Within r²SCAN, Ag on Ge's site at the 90° Shockley partial in Ge in Fd-3m (Burgers vector 1/6⟨112⟩, line along ⟨110⟩, glide plane (111), core structure: glide set, with the double-period reconstruction, one defect per 16.1 Å of line) is found to have a nearest-neighbor distance of Ag at the dislocation core, charge state -1 of 2.47 angstrom, a q_Löwdin(Ag) at the dislocation core, defect charge q = -1 of 0.74 e, a core-centre distance of the minimum-energy site, charge -1 of 1.0 angstrom and an excess Voronoi volume, in the undecorated dislocation core, of the lowest-energy site for defect charge -1 of 2.6 %.